First-principles data

Calculations on a neutral Na-on-Ag antisite in NaAgF2 (P63/mmc) (32-atom cell, from the pure elements) with HSE06 (remark: doubtful: it includes the strain energy of another functional's geometry) yield a defect formation energy of -3.3 eV.

With r2SCAN+D3(BJ), we obtain for neutral silver on the vanadium site (Ag_V) in AgCu3V4O12 (Im-3, No. 204) (40-atom cell, from the pure elements) (remark: doubtful: it includes the strain energy of another functional's geometry) a defect formation energy of 8.1 eV.

Calculations on a neutral carbon monovacancy (V_C) (site 2 of 2) in Ti5C4O (R-3m, No. 166) (40-atom cell, from the pure elements) with PBEsol yield a defect formation energy of 0.7 eV.

Calculations on neutral yttrium on the calcium site (Y_Ca) in CaYSc2Se4 (P2/m, No. 10) (32-atom cell, from the pure elements) with LDA (remark: doubtful: it includes the strain energy of another functional's geometry) yield a defect formation energy of 0.3 eV.

Calculations on neutral tantalum on the hafnium site (Ta_Hf) (site 2 of 3) in Hf5Ta2C7 (P-1, No. 2) (28-atom cell, from the pure elements) with HSE06 (remark: doubtful: it includes the strain energy of another functional's geometry) yield a defect formation energy of 0.7 eV.

With r2SCAN+D3(BJ), we obtain for a neutral antimony monovacancy (V_Sb) (site 2 of 4) in Bi2Sb4Se3Te6 (P3m1, No. 156) (45-atom cell, from the pure elements) a defect formation energy of 1.8 eV.

With LDA, we obtain for the neutral gallium self-interstitial (Ga_i) in ScZnGa5 (P4/mmm, No. 123) (28-atom cell, from the pure elements) (remark: doubtful: it includes the strain energy of another functional's geometry) a defect formation energy of 0.6 eV.

Calculations on a neutral nickel monovacancy (V_Ni) in CoNi2 (Immm, No. 71) (27-atom cell, Ni-rich) with PBEsol yield a defect formation energy of 2.0 eV.